Formula & System & Functional & Remark & Result \\
\hline
bare cubic TaN(100), distorted & reaction Hf(NMe2)4 → C8H23HfN4* + H* (by C-H scission, on the surface's metal atoms; Hf(NMe2)4 = tetrakis(dimethylamido)hafnium) at a full inhibitor layer of aniline (bound by aniline → C6H6N* + ½ H2; 3.9 per nm²), 1.54 nm² supercell, gas pressure 10 Pa & transition-state theory on r2SCAN+rVV10 & not checked against measurements; from a constrained structure, not a true saddle; its electronic state is in doubt; the ideal slab's distortion is peculiar to this cell; with estimated vibrations & Arrhenius E$_a$ of the reaction from the adsorbed state at 250 °C 2.48 eV; log10 of the pre-exponential factor for the reaction from the adsorbed state in s⁻¹ at 250 °C 6.6; lg(k/s⁻¹) for the reaction starting from the adsorbed state, 250 °C -17.3; log10 of the reaction probability per impingement at T = 250 °C -29.6 \\
β-Si$_3$N$_4$(0001) slab with surface densities of 6.0 nm⁻² for Cl and 6.0 nm⁻² for NH & reaction HfCl4 → HfCl4 (which only trades Cl with the surface, and is left with no bond to it), 1.50 nm² supercell, gas pressure 10 Pa & transition-state theory on ωB97M-V//r2SCAN+rVV10 & r2SCAN+rVV10 missed its lab check on sticking probabilities; a product has no bond to the surface, and might desorb & log10 of the back-reaction rate constant in s⁻¹ at 250 °C -4.3 \\
wurtzite-phase ZnO(0001) hydroxylated to a coverage of 5.6 bridge-bonded OH per nm² & reaction MoO2Cl2 → MoO2Cl* + Cl* at a full inhibitor layer of (dimethylamino)trimethylsilane (bound by SiMe3(NMe2) + H* → SiC3H9* + C2H7N; 2.8 per nm²), less one molecule per cell,, 1.44 nm² supercell, gas pressure 10 Pa & transition-state theory on r2SCAN+rVV10 & not checked against measurements; the polar slab has an unscreened field; with estimated vibrations & Arrhenius E$_a$ of the reaction from the adsorbed state at 400 °C 0.47 eV; log10 of the pre-exponential factor for the reaction from the adsorbed state in s⁻¹ at 400 °C 13.2; lg(k/s⁻¹) for the reaction starting from the adsorbed state, 400 °C 9.7; log10 of the back-reaction rate constant in s⁻¹ at 400 °C 7.4; log10 of the gross forward rate per site in s⁻¹ at 400 °C, not corrected for the reverse reaction 4.2 \\
clean TiN(100) surface & reaction [C4H9S]* + AlHMe2 → Me* + [C4H9S]AlHMe (AlHMe2 = hydridodimethylaluminium) at a full inhibitor layer of butanethiol (bound by BuSH → C4H9S* + ½ H2; 5.6 per nm²), less one molecule per cell,, 1.78 nm² supercell, gas pressure 10 Pa & transition-state theory on optB88-vdW//r2SCAN+rVV10 & not checked against measurements; from a constrained structure, not a true saddle; other bonds change too; the products lie above the transition state; the reference layer relaxed to a lower form; the top may be a constrained point on the way into the layer; with estimated vibrations & lg(k/s⁻¹) for the reaction starting from the adsorbed state, 250 °C 0.2 \\
hydroxylated monoclinic ZrO2(-111), with 4.5 bridging OH per nm², carrying the product of Mo(PhEt)2 → Mo(PhEt)* + PhEt & reaction Mo(PhEt)* + H2 → MoH(PhEt·H)*, 1.33 nm² supercell & ωB97M-V//r2SCAN+rVV10 & not checked against measurements; a lower path may exist; the precursor's own reaction is doubtful & apparent barrier (transition state vs. separated reactants) 0.23 eV \\
amorphous HfO$_2$ surface with an OH density of 6.7 nm⁻² & reaction O-H* + ZrCp(NMe2)3 → O-Zr(C5H5)(NMe2)2* + HNMe2 (ZrCp(NMe2)3 = (cyclopentadienyl)tris(dimethylamido)zirconium) at a full inhibitor layer of butanethiol (bound by BuSH + OH* → C4H9S* + H2O; 3.3 per nm²), 1.19 nm² supercell, gas pressure 10 Pa & transition-state theory on HSE06-D3(BJ)//r2SCAN+rVV10 & not checked against measurements; a surface atom is drawn up, over an unknown barrier; from a constrained structure, not a true saddle; one patch of a glass that a learned potential made; with estimated vibrations & lg(k/s⁻¹) for the reaction starting from the adsorbed state, 250 °C -6.4 \\
(2×1)-O/Mo(110) with 1/2 ML of O at 3-fold sites & reaction [C4H9S]* + HfCl4 → Cl* + [C4H9S]HfCl3 at a full inhibitor layer of butanethiol (bound by BuSH → C4H9S* + ½ H2; 5.0 per nm²), 1.82 nm² supercell, gas pressure 10 Pa & transition-state theory on r2SCAN+rVV10 & not checked against measurements; from a constrained structure, not a true saddle; the products lie above the transition state; the top may be a constrained point on the way into the layer; with estimated vibrations & log10 of the site-normalized net reaction rate in s⁻¹ at 150 °C, with competing channels neglected -9.9; log10 of the site-normalized net reaction rate in s⁻¹ at 250 °C, with competing channels neglected -8.0; log10 of the site-normalized net reaction rate in s⁻¹ at 350 °C, with competing channels neglected -6.7 \\
Ru(0001) surface covered by a quarter monolayer of oxygen on hcp sites in a (2×2) pattern & reaction Hf(MeCp)2Me(OMe) → Hf(MeCp)2(OMe)* + Me* (Hf(MeCp)2Me(OMe) = methoxo(methyl)bis(methylcyclopentadienyl)hafnium), 1.01 nm² supercell & rev-vdW-DF2//r2SCAN+rVV10 & r2SCAN+rVV10 missed its lab check on barriers; a lower path may exist; crowded by its periodic images & activation energy from the adsorbed state 0.12 eV; apparent barrier (transition state vs. separated reactants) -1.19 eV \\
bare Cu(111) surface & reaction HfCl4 → HfCl3* + Cl* at a full inhibitor layer of diethyl disulfide (bound by Et2S2 → 2 C2H5S*; 2.7 per nm²), 1.48 nm² supercell & r2SCAN+rVV10 & not checked against measurements; an unconfirmed saddle; the inhibitors move aside, over an unknown barrier & apparent barrier (transition state vs. separated reactants) -0.01 eV; activation energy from the adsorbed state 0.78 eV; transition-state destabilization by the inhibitor (positive if raised), inhibited minus uninhibited surface at their respective best sites 1.10 eV \\
model native oxide of Mo: a-MoO$_3$, 4.1 OH nm⁻² & reaction Ru(tmm)(CO)3 → Ru(tmm)(CO)2* + CO (Ru(tmm)(CO)3 = tricarbonyl(trimethylenemethane)ruthenium) at a full inhibitor layer of ethanol (bound by EtOH + OH* → C2H5O* + H2O; 3.4 per nm²), less one molecule per cell,, 1.46 nm² supercell & r2SCAN+rVV10 & not checked against measurements; one patch of a glass that a learned potential made & reaction energy to the adsorbed products, relative to the separated reactants 0.62 eV; reaction energy including product desorption, relative to the separated reactants 0.80 eV \\
amorphous Al2O3 with 7.2 OH per nm² & reaction O-H* + MoCl5 → O-MoCl4* + HCl at a full inhibitor layer of FC6H4NH2 (bound by FC6H4NH2 + OH* → C6H5NF* + H2O; 3.6 per nm²), 1.11 nm² cell, gas at 10 Pa & transition-state theory on optB88-vdW//r2SCAN+rVV10 & not checked against measurements; from a constrained structure, not a true saddle; one patch of a glass that a learned potential made; the adsorbed precursor is ionized, so this holds only at about one per cell; the slab has a lower form; with estimated vibrations & log10 of the site-normalized net reaction rate in s⁻¹ at 250 °C, with competing channels neglected -8.9; log10 of the site-normalized net reaction rate in s⁻¹ at 400 °C, with competing channels neglected -7.5; log10 of the site-normalized net reaction rate in s⁻¹ at 550 °C, with competing channels neglected -6.5 \\
Si(100)-(2×1), with one OH and one H on each dimer, and every OH on the same side of the row & reaction O-H* + Ru(dmbd)(CO)3 → O-Ru(CO)3(dmbd·H)* (Ru(dmbd)(CO)3 = tricarbonyl(2,3-dimethylbutadiene)ruthenium), 1.18 nm² cell, gas at 10 Pa & transition-state theory on ωB97M-V//r2SCAN+rVV10 & r2SCAN+rVV10 missed its lab check on sticking probabilities; the product can fall back, so it assumes a further step that takes 1 s; the saddle may be that of another motion & log10 of the site-normalized net reaction rate in s⁻¹ at 150 °C, with competing channels neglected -12.0; log10 of the site-normalized net reaction rate in s⁻¹ at 250 °C, with competing channels neglected -11.3; log10 of the site-normalized net reaction rate in s⁻¹ at 350 °C, with competing channels neglected -11.9; log10 of the site-normalized net reaction rate in s⁻¹ at 450 °C, with competing channels neglected -12.4 \\
bare W(110) surface & reaction Hf(NEtMe)4 → Hf(NEtMe)3* + NEtMe* (Hf(NEtMe)4 = tetrakis(ethylmethylamido)hafnium) at a full inhibitor layer of butanethiol (bound by BuSH → C4H9S* + ½ H2; 6.1 per nm²), less one molecule per cell,, 1.48 nm² supercell, gas pressure 10 Pa & transition-state theory on optB88-vdW//r2SCAN+rVV10 & not checked against measurements; from a constrained structure, not a true saddle; the reference layer relaxed to a lower form; with estimated vibrations & lg(k/s⁻¹) for the reaction starting from the adsorbed state, 250 °C -58.4 \\
hydrogen-passivated Si$_{0.5}$Ge$_{0.5}$(100)-(2×1) surface with a single H on every dimer atom & reaction Si-H* + MoCl5 → Si-MoCl4* + HCl, 1.22 nm² supercell, gas pressure 10 Pa & transition-state theory on rev-vdW-DF2//r2SCAN+rVV10 & this method missed its lab check on sticking probabilities; one random arrangement of the alloy; with estimated vibrations & lg(k/s⁻¹) for the reaction starting from the adsorbed state, 250 °C 6.0 \\
amorphous SiO$_2$ surface with an OH density of 4.1 nm⁻² & reaction O-[C3H9Si]* + GaMe3 → O-GaMe2* + [C3H9Si]Me (GaMe3 = trimethylgallium) at a full inhibitor layer of (dimethylamino)trimethylsilane (bound by SiMe3(NMe2) + H* → SiC3H9* + C2H7N; 2.8 per nm²), less one molecule per cell,, 1.45 nm² supercell, gas pressure 10 Pa & transition-state theory on ωB97M-V//r2SCAN+rVV10 & not checked against measurements; includes a rearrangement of the surface; one patch of a glass that a learned potential made; the slab has a lower form; with estimated vibrations & log10 of the site-normalized net reaction rate in s⁻¹ at 150 °C, with competing channels neglected -20.6; log10 of the site-normalized net reaction rate in s⁻¹ at 250 °C, with competing channels neglected -17.1; log10 of the site-normalized net reaction rate in s⁻¹ at 350 °C, with competing channels neglected -14.6 \\
bare Ir(111) surface & reaction HfCl4 → HfCl3* + Cl* at a full inhibitor layer of butanethiol (bound by BuSH → C4H9S* + ½ H2; 5.7 per nm²), less one molecule per cell,, 1.59 nm² supercell, gas pressure 10 Pa & transition-state theory on rev-vdW-DF2//r2SCAN+rVV10 & not checked against measurements; the product can fall back, so it assumes a further step that takes 1 s; with estimated vibrations & log10 of the site-normalized net reaction rate in s⁻¹ at 150 °C, with competing channels neglected -10.7; log10 of the site-normalized net reaction rate in s⁻¹ at 250 °C, with competing channels neglected -11.1; log10 of the site-normalized net reaction rate in s⁻¹ at 350 °C, with competing channels neglected -11.3 \\
amorphous Ta$_2$O$_5$ with 4.7 OH/nm² after O-H* + Ru(cymene)(chd) → O-Ru(cymene)(chd·H)* & reaction Ru(cymene)(chd·H)* + H2 → RuH(cymene)* + chd·H2, 1.27 nm² supercell & HSE06-D3(BJ)//r2SCAN+rVV10 & not checked against measurements; one patch of a glass that a learned potential made; other bonds change too; the slab has a lower form & reaction energy to the adsorbed products, relative to the separated reactants 0.24 eV; reaction energy including product desorption, relative to the separated reactants 0.45 eV; byproduct desorption energy, E$_{des}$ 0.21 eV \\
disordered RuO$_2$/Ru(0001) with 3.8 OH nm⁻², a stand-in for ruthenium's native oxide & bis(cyclopentadienyl)cobalt adsorbed, 1.57 nm² supercell, gas pressure 10 Pa & transition-state theory on optB88-vdW//r2SCAN+rVV10 & not checked against measurements; crowded by its periodic images; its electronic state is in doubt; one patch of a glass that a learned potential made; the adsorbed molecule is an ion & log10 of the equilibrium fractional coverage by the intact molecule at 250 °C, ignoring reactions 0.0 \\
bare Rh(111) surface & tricarbonyl(trimethylenemethane)ruthenium adsorbed, 0.99 nm² supercell & r2SCAN+rVV10 & r2SCAN+rVV10's magnetism here may be an artefact & dipole moment change per cell upon adsorption (positive end outward = positive) 0.28 e Å; adsorbate-induced work function shift -0.53 eV; adsorption-energy ZPE correction 0.02 eV; ΔS$_{ads}$ (harmonic, 250 °C, 1 bar) -217 J/(mol K) \\
bare Ge(100) slab with buckled Ge–Ge dimers in p(2×2) periodicity & (tert-butyl)phosphine adsorbed, 1.28 nm² supercell, gas pressure 10 Pa & transition-state theory on optB88-vdW//r2SCAN+rVV10 & not checked against measurements & log10 of the equilibrium fractional coverage by the intact molecule at 250 °C, ignoring reactions -1.0 \\
amorphous WO3 with 4.1 OH per nm² (a model of tungsten's native oxide) & reaction C4H10O3P* + H2 → BuPO3H2 + H* at a full inhibitor layer of butylphosphonic acid (bound by BuPO3H2 + OH* → PC4H10O3* + H2O; 1.4 per nm²), 1.46 nm² cell, gas at 10 Pa & transition-state theory on rev-vdW-DF2//r2SCAN+rVV10 & r2SCAN+rVV10 missed its lab check on layers' densities and losses; a lower path may exist; one patch of a glass that a learned potential made; other bonds change too & log10 of the site-normalized net reaction rate in s⁻¹ at 150 °C, with competing channels neglected -23.2; log10 of the site-normalized net reaction rate in s⁻¹ at 250 °C, with competing channels neglected -18.3; log10 of the site-normalized net reaction rate in s⁻¹ at 350 °C, with competing channels neglected -15.0; log10 of the site-normalized net reaction rate in s⁻¹ at 450 °C, with competing channels neglected -12.6 \\
Cu$_2$O(100) with 5.6 bridging OH per 100 Å² (model for the native oxide on copper) & reaction O-H* + Ru(EtCp)2 → O-Ru(EtCp)* + EtCpH (Ru(EtCp)2 = bis(ethylcyclopentadienyl)ruthenium), 1.43 nm² supercell, gas pressure 10 Pa & transition-state theory on rev-vdW-DF2//r2SCAN+rVV10 & this method missed its lab check on sticking probabilities & lg(k/s⁻¹) for the reaction starting from the adsorbed state, 250 °C -7.1 \\
bare Pt(111) surface & reaction [C4H9S]* + MoCl5 → Cl* + [C4H9S]MoCl4 at a full inhibitor layer of butanethiol (bound by BuSH → C4H9S* + ½ H2; 5.4 per nm²), less one molecule per cell,, 1.67 nm² supercell, gas pressure 10 Pa & transition-state theory on r2SCAN+rVV10 & not checked against measurements; a lower path may exist; from a constrained structure, not a true saddle; the products lie above the transition state; the top may be a constrained point on the way into the layer; with estimated vibrations & Arrhenius E$_a$ of the reaction from the adsorbed state at 400 °C 0.61 eV; log10 of the pre-exponential factor for the reaction from the adsorbed state in s⁻¹ at 400 °C 13.5; lg(k/s⁻¹) for the reaction starting from the adsorbed state, 400 °C 8.9; log10 of the reaction probability per impingement at T = 400 °C -3.6 \\
clean TiC(100) surface & reaction MoOCl4 → MoCl4* + O*, 1.21 nm² supercell & r2SCAN+rVV10 & - & Bader partial charge on the reacting Ti atom in the transition-state structure 1.79 e; Bader partial charge on the reacting Mo atom in the transition-state structure 1.93 e; Bader partial charge on the reacting O atom in the transition-state structure -0.92 e \\